| Formula | Symmetry | Method | Result |
|---|---|---|---|
| F7 K3 Se1 | P4/mbm | r²SCAN | effective mass of holes in the a–b plane 37 m₀; hole effective mass along [001] 3.0 m₀ |
| F1 Nb3 O7 | Cmmm | r²SCAN | hole effective mass along [001] 1.5 m₀; hole effective mass along [100] 1.8 m₀ |
| C15H17N3O4S | P21 | r2SCAN+rVV10 | m*h,b 5.1 m₀; mh* at 6° from [101] 20 m₀; mh* at 17° from [10−1] 32 m₀ |
| Ag2 F6 Zn1 | P21/c | r²SCAN | m*h,b 8.8 m₀; hole effective mass at 2° from the c axis 34 m₀ |
| Cs2 O4 Sr1 Th1 | P2/m | r²SCAN | mh* at 2° from [10−1] 0.62 m₀; mh* at 5° from [101] 6.2 m₀; m*h,b 8.7 m₀ |
| Ba5Ta2O9(O2) | C2/c | r²SCAN | m*h,b 2.7 m₀; hole effective mass along [100] 3.2 m₀ |
| As1 Ce1 Cl1 O4 | C2/m | r²SCAN | hole effective mass along [001] 0.66 m₀ |
| Ga1 Ge1 Li3 O5 | Pna21 | r²SCAN | hole effective mass along [001] 8.4 m₀; hole effective mass along [100] 13 m₀ |
| Br1 Cl1 I2 | Cmc21 | r2SCAN+rVV10 | m*h,b 1.5 m₀; hole effective mass along [100] 4.9 m₀; hole effective mass along [001] 6.4 m₀ |
| Cs1 H4 K1 Mg1 | Cmcm | r²SCAN | hole effective mass along [001] 1.1 m₀; hole effective mass along [100] 1.5 m₀; m*h,b 13 m₀ |
| Np1 O8 P2 Rb1 | C2/m | r²SCAN | m*h,b 4.5 m₀; hole effective mass along [100] 18 m₀ |
| Na2Li3CoO4 | Pnnm | r2SCAN+U | hole effective mass along [001] 7.6 m₀ |
| As1 Ga1 S3 Se1 | P1 | r2SCAN+rVV10 | hole effective mass at 24° from the c axis 0.67 m₀; mh* at 15° from [1−1−1] 1.1 m₀; mh* at 16° from [111] 2.4 m₀ |
| MgRhPuO6 | P-31c | r²SCAN | effective mass of holes in the a–b plane 2.2 m₀; hole effective mass along [001] 40 m₀ |
| As1 Cd4 I1 Te2 | I-42m | r2SCAN+rVV10 | effective mass of holes in the a–b plane 0.56 m₀; hole effective mass along [001] 0.74 m₀ |
| Na2SrCdAs2 | Pmc21 | r2SCAN+rVV10 | hole effective mass along [100] 0.22 m₀; hole effective mass along [001] 1.3 m₀; m*h,b 17 m₀ |